Calculated properties

rev-vdW-DF2//r²SCAN+rVV10 predicts that the reaction Al-O-H* + AlMe3 → Al-O-AlMe2* + CH4 (next cycle's ligand exchange; following O-H* + AlMe3 → O-AlMe2* + CH4 and then O-AlMe2* + H2O → O-AlMe(OH)* + CH4 and then O-AlMe(OH)* + H2O → O-Al(OH)2* + CH4; the grafted Al is bonded to one O and one OH of the surface) on α-cristobalite SiO2(101) with a single-silanol density of 4.9 nm⁻² (1.63 nm² surface cell) (remark: r2SCAN+rVV10 missed its lab check on barriers; a barrierless path may exist; the reference surface relaxed to a lower form; the starting fragment isn't quite the equation's) has an energy barrier relative to the adsorbed reactants of 0.33 eV, a barrier height measured from the separated reactants of -1.06 eV and a reverse barrier from the adsorbed products of 0.57 eV.